DFT results

rev-vdW-DF2//r2SCAN+rVV10 predicts that H2O2 adsorbate on a clean bixbyite Y2O3(111) slab (coverage 0.52 per nm², reacted: split into O2H (on Y) and H (on O), 1 O-H bond opened) (remark: other products may be lower) has an adsorption energy with surface reaction, referenced to the gas-phase molecule (exothermic negative) of -2.65 eV.
HSE06-D3//r2SCAN+rVV10 predicts that SiH2Cl2/fluorinated rutile-GeO2(110) (F_t 5.6 nm⁻², F_br 5.6 nm⁻²) (coverage 0.93 per nm², reacted: split into SiHFCl2 (with F from the surface, unbound) and H (on Ge), 1 Si-H bond opened) (remark: not checked against measurements; depends on the slab's thickness; other products may be lower) has an adsorption energy with surface reaction, referenced to the gas-phase molecule (exothermic negative) of -1.32 eV.
r2SCAN+rVV10 gives TaF5 adsorbed on Si(100)-(2×1), with one Cl on each dimer atom (coverage 0.85 per nm², reacted: TaF5Cl (with Cl from the surface, on Si)) (remark: not checked against measurements; counts from the monomer, though the vapour can be largely dimers; other products may be lower) an adsorption energy with surface reaction, referenced to the gas-phase molecule (exothermic negative) of -0.50 eV.
RPBE-D3//r2SCAN+rVV10 gives SiH3(NMe2) adsorbed on α-cristobalite SiO2(101) with 4.9 OCH3 per nm² (coverage 0.61 per nm², reacted: split into SiH3 (on O) and C3H9N (with CH3 from the surface, unbound), 1 Si-N bond opened) (remark: not checked against measurements; other products may be lower) an adsorption energy with surface reaction, referenced to the gas-phase molecule (exothermic negative) of -1.50 eV.
RPBE-D3//r2SCAN+rVV10 predicts that NH2 adsorbed on GaN(0001), with H on three in four of the top Ga atoms (coverage 0.95 per nm², reacted: NH3 (with H from the surface, on Ga)) (remark: not checked against measurements; the slab has an unscreened polarization field; other products may be lower) has an adsorption energy with surface reaction, referenced to the gas-phase molecule (exothermic negative) of -3.02 eV.
RPBE-D3//r2SCAN+rVV10 predicts that SiMe3Cl adsorbed on fluorinated wurtzite ZnO(0001), with 5.6 bridging F per nm² (coverage 0.92 per nm², reacted: split into SiC3H9F (with F from the surface, unbound) and Cl (on Zn), 1 Si-Cl bond opened) (remark: not checked against measurements; the slab has an unscreened polarization field; other products may be lower) has an adsorption energy with surface reaction, referenced to the gas-phase molecule (exothermic negative) of -1.73 eV.
HSE06-D3//r2SCAN+rVV10 gives SiMe3(OMe) adsorbed on bare monoclinic ZrO2(-111) (coverage 0.75 per nm², reacted: split into SiC3H9 (on O) and CH3O (on Zr), 1 Si-O bond opened) (remark: not checked against measurements; other products may be lower) an adsorption energy with surface reaction, referenced to the gas-phase molecule (exothermic negative) of -2.37 eV.
rev-vdW-DF2//r2SCAN+rVV10 predicts that O2 adsorbed on Ge(100)-(2×1), with one SH and one H on each dimer, and every SH on the same side of the row (coverage 0.78 per nm², reacted: 2 of its O on 1 Ge, inserted into a surface bond, and in the surface 1 Ge-Ge bond opened) (remark: not checked against measurements; other products may be lower) has an adsorption energy with surface reaction, referenced to the gas-phase molecule (exothermic negative) of -1.46 eV.
RPBE-D3//r2SCAN+rVV10 gives GeH4 on an unpassivated rutile TiO2(110) surface (coverage 0.87 per nm², reacted: split into GeH3 (on O) and H (on O), 1 Ge-H bond opened) (remark: not checked against measurements; electrons probably enter the slab's conduction band, so it's sensitive to the cell and method; depends on the slab's thickness; other products may be lower) an adsorption energy with surface reaction, referenced to the gas-phase molecule (exothermic negative) of -0.68 eV.
vdW-DF2 predicts that F2 adsorbed on bare Pd(111) (coverage 0.95 per nm², reacted: split into 2 × F (on Pd), 1 F-F bond opened) (remark: the same calculation in r2SCAN+rVV10 missed its lab check) has an adsorption energy with surface reaction, referenced to the gas-phase molecule (exothermic negative) of -4.56 eV.
r2SCAN+rVV10 gives B2H6 on clean monoclinic HfO2(001) (coverage 0.95 per nm², reacted: split into BH2 (on Hf and O) and BH4 (on Hf), 2 B-H bonds opened) (remark: not checked against measurements; the surface is metastable, as it has a lower form; other products may be lower) an adsorption energy with surface reaction, referenced to the gas-phase molecule (exothermic negative) of -2.52 eV.
ωB97M-V//r2SCAN+rVV10 gives TaCl5 adsorbed on bare AlN(10-10) (coverage 1.08 per nm², reacted: split into TaCl4 (on Al and N) and Cl (on Al), 1 Ta-Cl bond opened) (remark: not checked against measurements; other products may be lower) an adsorption energy with surface reaction, referenced to the gas-phase molecule (exothermic negative) of -6.19 eV.